elementary step SiH<sub>3</sub>N(CH<sub>3</sub>)<sub>2</sub>* + * → N(CH<sub>3</sub>)<sub>2</sub>* + SiH<sub>3</sub>* on W(110); optB88-vdW//rev-vdW-DF2 (remark: not checked against measurements); ΔE<sub>rxn</sub> (species adsorbed separately) -0.14 eV
the reaction CH3C(N)CH2O* + O* → CH3C(N)CHO* + OH* on Cu(111); rev-vdW-DF2 (remark: not checked against measurements); ΔE<sub>rxn</sub> (species adsorbed separately) -0.41 eV
CH<sub>2</sub>N(ads) → HCN(ads) + H(ads) on Si-terminated NiSi<sub>2</sub>(111); rev-vdW-DF2 (remark: not checked against measurements); ΔE<sub>rxn</sub> (species adsorbed separately) 0.51 eV
NiSi(111) surface reaction SiH<sub>3</sub>N(C(CH<sub>3</sub>)(NCH(CH<sub>3</sub>)<sub>2</sub>))(CH(CH<sub>3</sub>)<sub>2</sub>) → iPr-amd + SiH<sub>3</sub> (Ni/Si termination, all species adsorbed), iPr-amd: N,N'-diisopropylacetamidinate; optB88-vdW//rev-vdW-DF2 (remark: not checked against measurements); ΔE<sub>rxn</sub> (species adsorbed separately) -1.37 eV
amorphous MoO3 with 4.1 OH per nm² (a model of molybdenum's native oxide), reaction [C4H9S]* + MoO2Cl2 → Cl* + [C4H9S]MoO2Cl at a full inhibitor layer of butanethiol (bound by BuSH + OH* → C4H9S* + H2O; 4.1 per nm²), less one molecule per cell,, 1.46 nm² cell; rev-vdW-DF2//r2SCAN+rVV10 (remark: not checked against measurements; its electronic state is in doubt; one patch of a glass that a learned potential made); E(separated products) − E(separated reactants) 0.23 eV
splitting of chemisorbed BF into boron and fluorine adatoms on Mo(110) pre-covered by boron at 23.2 atoms/nm², periodic surface cell of 1.12 square nanometres; RPBE//rev-vdW-DF2 (remark: not checked against measurements); ΔE<sub>rxn</sub> (species adsorbed separately) 0.01 eV
porous OSG low-k dielectric (SiCOH) with Si:CH3 = 3:2 (represented by Si<sub>27</sub>C<sub>18</sub>O<sub>45</sub>H<sub>54</sub>), reaction Si-CH3 + H2O → Si-OH + CH4 of one molecule with one Si-CH3 bond, averaged over 3 representative bonds; r2SCAN+rVV10 (remark: this method missed its lab check on reaction energies; the glass is a bond-switching model); reaction energy ΔE (from the isolated molecule and bare glass, byproduct released as gas, negative if favorable) -1.16 eV
decomposition of surface-bound BOH to surface-bound OH and boron adatom on Ru(0001); optB88-vdW//rev-vdW-DF2 (remark: not checked against measurements); ΔE<sub>rxn</sub> (species adsorbed separately) 1.05 eV
glassy Al<sub>2</sub>SiO<sub>5</sub>, reaction Si-O + HF → Si-F + H-O of one molecule with one Si-O bond, site selected as typical, Si–O distance 1.63 Å, first shell of 4 O for the attacked Si and 2 Si for the leaving O, Si–O–Si = 170°; rev-vdW-DF2 on r2SCAN+rVV10 geometries (remark: the same calculation in r2SCAN+rVV10 missed its lab check on reaction energies; a learned potential made the glass; other bonds change too; the search is unsure in glasses with a metal); energy of reaction from the separated gas molecule and glass, negative when energetically favored 0.02 eV
amorphous Al<sub>2</sub>O<sub>3</sub> surface bearing 7.2 OH groups per nm², reaction C3H9Si* + H2O → C3H10OSi + H* at a full inhibitor layer of (dimethylamino)trimethylsilane (bound by SiMe3(NMe2) + H* → SiC3H9* + C2H7N; 2.7 per nm²), 1.11 nm² periodic slab model; HSE06-D3(BJ)//r2SCAN+rVV10 (remark: r2SCAN+rVV10 missed its lab check on layers' densities and losses; one patch of a glass that a learned potential made; the slab has a lower form); E(adsorbed products) − E(separated reactants) 0.22 eV; E(separated products) − E(separated reactants) 0.61 eV; by-product desorption energy 0.40 eV
dissociation step *TiH(NH) → *TiH + *NH on the (100) facet of TiN terminated by both N and Ti; optB88-vdW//rev-vdW-DF2 (remark: this method puts whole depositions too far uphill); ΔE<sub>rxn</sub> (species adsorbed separately) 2.30 eV
decomposition of surface-bound CH<sub>2</sub>CHCO to surface-bound CH<sub>2</sub>CCO and hydrogen adatom on Rh(111); r2SCAN+rVV10//rev-vdW-DF2 (remark: not checked against measurements; the slab's lower magnetic state isn't used); ΔE<sub>rxn</sub> (species adsorbed separately) 0.27 eV
fragmentation of adsorbed SiH<sub>3</sub>SiH<sub>2</sub> into SiH<sub>3</sub> and SiH<sub>2</sub> adspecies on Si-terminated t-WSi<sub>2</sub>(112); rev-vdW-DF2 (remark: not checked against measurements); ΔE<sub>rxn</sub> (species adsorbed separately) -0.54 eV
the reaction SiCl3CH2CHCH2* → CH2CHCH2* + SiCl3* on Si-terminated PtSi(011) (axes b < a < c); r2SCAN+rVV10//rev-vdW-DF2 (remark: not checked against measurements); ΔE<sub>rxn</sub> (species adsorbed separately) -0.55 eV
NiI<sub>2</sub>* → NiI* + I* on Al/Ni-terminated NiAl(110); rev-vdW-DF2 (remark: this method puts whole depositions too far uphill); ΔE<sub>rxn</sub> (species adsorbed separately) 0.27 eV
reaction Mo(CH3NCH2)(N(CH3)2)* → Mo(N(CH3)2)* + CH3NCH2* on Mo/N-terminated β-Mo2N(001); optB88-vdW//rev-vdW-DF2 (remark: this method puts whole depositions too far uphill); ΔE<sub>rxn</sub> (species adsorbed separately) 0.63 eV